Simulation summary

formula, symmetry, method, result
BaCu2P2, I4/mmm, DFT-r2SCAN, unscreened Drude plasma energy 2.40 eV; smallest principal Drude plasma energy ħω_p 1.97 eV; lowest-energy plasmon 14.20 eV; solar-weighted absorptance of an optically thick sample 58 %; visible light transmittance of a 10 nm film 30 %; width of the hyperbolic frequency range 0.18 eV
Ba3Pd4Sb4, Pmmm, r2SCAN+rVV10, unscreened Drude plasma energy 3.16 eV; smallest principal Drude plasma energy ħω_p 2.86 eV; lowest-energy plasmon 11.69 eV; solar-weighted absorptance of an optically thick sample 58 %; visible light transmittance of a 10 nm film 43 %; width of the hyperbolic frequency range 0.00 eV
TaV2Fe3, P4/mmm, DFT-r2SCAN, unscreened Drude plasma energy 4.37 eV; smallest principal Drude plasma energy ħω_p 3.09 eV; lowest-energy plasmon 16.65 eV; solar-weighted absorptance of an optically thick sample 40 %; visible light transmittance of a 10 nm film 24 %; width of the hyperbolic frequency range 0.00 eV
ordered Sr0.5Ca0.5AuGe, P-3m1, DFT-r2SCAN, unscreened Drude plasma energy 4.32 eV; smallest principal Drude plasma energy ħω_p 2.52 eV; lowest-energy plasmon 3.19 eV; transparency bandwidth above the plasmon resonance 0.00 eV; −ε1/ε2 at 633 nm 0.37; solar-weighted absorptance of an optically thick sample 47 %
IrCu2Zn8, Immm, DFT-r2SCAN, unscreened Drude plasma energy 5.77 eV; smallest principal Drude plasma energy ħω_p 4.49 eV; lowest-energy plasmon 13.89 eV; −ε1/ε2 at 633 nm 0.61; solar-weighted absorptance of an optically thick sample 33 %; visible light transmittance of a 10 nm film 25 %
VCr2Mn, F-43m, DFT-r2SCAN, unscreened Drude plasma energy 2.62 eV; lowest-energy plasmon 9.75 eV; solar-weighted absorptance of an optically thick sample 45 %; visible light transmittance of a 10 nm film 15 %; interband ε2 averaged over 800–2500 nm 29
Sr2LaNi4Ga2, C2/m, DFT-r2SCAN, unscreened Drude plasma energy 3.32 eV; smallest principal Drude plasma energy ħω_p 2.21 eV; lowest-energy plasmon 11.59 eV; −ε1/ε2 at 633 nm 0.22; solar-weighted absorptance of an optically thick sample 41 %; visible light transmittance of a 10 nm film 32 %
Ca2Pt3ZnGa4, P-4m2, DFT-r2SCAN, unscreened Drude plasma energy 5.12 eV; smallest principal Drude plasma energy ħω_p 3.43 eV; lowest-energy plasmon 13.70 eV; −ε1/ε2 at 633 nm 1.0; solar-weighted absorptance of an optically thick sample 29 %; visible light transmittance of a 10 nm film 34 %
MoP, I41md, DFT-r2SCAN, unscreened Drude plasma energy 4.60 eV; smallest principal Drude plasma energy ħω_p 4.51 eV; lowest-energy plasmon 22.89 eV; solar-weighted absorptance of an optically thick sample 49 %; visible light transmittance of a 10 nm film 21 %; width of the hyperbolic frequency range 0.00 eV
Y3Pd3Ga, C2/m, DFT-r2SCAN, unscreened Drude plasma energy 3.12 eV; smallest principal Drude plasma energy ħω_p 2.06 eV; lowest-energy plasmon 12.45 eV; −ε1/ε2 at 633 nm 0.39; solar-weighted absorptance of an optically thick sample 41 %; visible light transmittance of a 10 nm film 35 %
CaPd2Au10, Fmmm, DFT-r2SCAN, unscreened Drude plasma energy 5.12 eV; smallest principal Drude plasma energy ħω_p 4.41 eV; −ε1/ε2 at 633 nm 0.47; solar-weighted absorptance of an optically thick sample 35 %; visible light transmittance of a 10 nm film 32 %; width of the hyperbolic frequency range 0.00 eV
Ca3Mg8Zn3, Immm, DFT-r2SCAN, unscreened Drude plasma energy 4.93 eV; smallest principal Drude plasma energy ħω_p 4.32 eV; lowest-energy plasmon 10.44 eV; −ε1/ε2 at 633 nm 1.8; solar-weighted absorptance of an optically thick sample 20 %; visible light transmittance of a 10 nm film 35 %
manganese, Cmcm, DFT-r2SCAN, unscreened Drude plasma energy 4.44 eV; smallest principal Drude plasma energy ħω_p 3.47 eV; lowest-energy plasmon 14.54 eV; solar-weighted absorptance of an optically thick sample 46 %; visible light transmittance of a 10 nm film 32 %; width of the hyperbolic frequency range 0.00 eV
Sc6Sb3AsSe2, C2/m, DFT-r2SCAN, unscreened Drude plasma energy 3.76 eV; smallest principal Drude plasma energy ħω_p 3.64 eV; lowest-energy plasmon 16.88 eV; solar-weighted absorptance of an optically thick sample 59 %; visible light transmittance of a 10 nm film 39 %; width of the hyperbolic frequency range 0.00 eV
Ir2FeAl, Fm-3m, DFT-r2SCAN, unscreened Drude plasma energy 4.40 eV; lowest-energy plasmon 20.65 eV; solar-weighted absorptance of an optically thick sample 49 %; visible light transmittance of a 10 nm film 16 %; interband ε2 averaged over 800–2500 nm 14
YAu3Al, P21/m, DFT-r2SCAN, unscreened Drude plasma energy 4.38 eV; smallest principal Drude plasma energy ħω_p 3.55 eV; lowest-energy plasmon 12.32 eV; −ε1/ε2 at 633 nm 0.47; solar-weighted absorptance of an optically thick sample 35 %; visible light transmittance of a 10 nm film 27 %